DFT results

[HSE] LaZn4 [Cmcm, No. 63], neutral Zn vacancy (site 3 of 3), Zn-rich environment, 30 atoms per supercell (remark: doubtful: it includes the strain energy of another functional's geometry): defect formation enthalpy ΔH_f = 1.24 eV
[optB88-vdW] CsK2Cu3Sb2 [R-3m, No. 166], neutral Cs vacancy, pure-element reservoirs, 32-atom supercell (remark: doubtful: it includes the strain energy of another functional's geometry): defect formation enthalpy ΔH_f = 2.04 eV
[PBEsol+D3(BJ)] Ga7AlSe5S3 [P3m1], neutral Se vacancy (site 1 of 5), 48-atom cell, from the pure elements (remark: doubtful: it includes the strain energy of another functional's geometry): defect formation enthalpy ΔH_f = 3.26 eV
[r²SCAN] Co4Ni3Ag [P-4m2, No. 115], neutral Co vacancy (site 1 of 3), pure-element reservoirs, 32-atom supercell: defect formation enthalpy ΔH_f = 1.61 eV
[r²SCAN] W3B2 [P4/mbm, No. 127], neutral W vacancy (6-fold site), W-rich environment, 30 atoms per supercell: defect formation enthalpy ΔH_f = 1.79 eV
[SevenNet-l3i5 (machine-learned potential)] CaY3Si8 [P-4m2], neutral Si vacancy (site 1 of 4), 24-atom cell, from the pure elements (remark: doubtful: it relaxed to a cell whose proportions differ from the given one's by over 8%): defect formation enthalpy ΔH_f = -0.28 eV
[revTPSS] HfSnSe2Te2 [P-3m1, No. 164], neutral Sn-on-Hf antisite defect, pure-element reservoirs, 24-atom supercell (remark: doubtful: it includes the strain energy of another functional's geometry): defect formation enthalpy ΔH_f = 2.61 eV
[HSE] Y2Sc3InN6 [Pmm2], neutral Sc-on-Y antisite (site 2 of 2), 24-atom cell, from the pure elements (remark: doubtful: it includes the strain energy of another functional's geometry): defect formation enthalpy ΔH_f = -0.44 eV
[r2SCAN+D3(BJ)] In4Al4PAs7 [R3m], neutral As vacancy (site 5 of 7), 48-atom cell, from the pure elements (remark: doubtful: it includes the strain energy of another functional's geometry): defect formation enthalpy ΔH_f = 2.96 eV
[GGA-PBEsol] RuRh2Al3 [P4/mmm], neutral B interstitial, 24-atom cell, from the pure elements: defect formation enthalpy ΔH_f = 2.10 eV
[WC] K3ScCl6 [R-3, No. 148], neutral Cl vacancy, pure-element reservoirs, 30-atom supercell (remark: doubtful: it includes the strain energy of another functional's geometry): defect formation enthalpy ΔH_f = 3.93 eV
[HSE] brownmillerite Sr2MnGaO5, neutral native Ga interstitial, pure-element reservoirs, 36-atom supercell (remark: doubtful: it includes the strain energy of another functional's geometry): defect formation enthalpy ΔH_f = 2.40 eV
[r2SCAN+D3(BJ)-ATM] Li4Ca3Si2N6 [C2/m, No. 12], neutral Si-on-Li antisite defect, pure-element reservoirs, 30-atom supercell (remark: doubtful: it includes the strain energy of another functional's geometry): defect formation enthalpy ΔH_f = 4.14 eV
[SevenNet-l3i5 (machine-learned potential)] aluminium monoxycarbide [P-4m2, No. 115], neutral C vacancy, pure-element reservoirs, 32-atom supercell: defect formation enthalpy ΔH_f = 2.04 eV
[HSE] Cd4Hg2Se5Te [P3m1, No. 156], neutral Te vacancy, pure-element reservoirs, 48-atom supercell (remark: doubtful: it includes the strain energy of another functional's geometry): defect formation enthalpy ΔH_f = 2.51 eV
[GAM] Ga8P7As [P1, No. 1], neutral Ga vacancy (site 5 of 8), pure-element reservoirs, 32-atom supercell (remark: doubtful: it includes the strain energy of another functional's geometry): defect formation enthalpy ΔH_f = 4.43 eV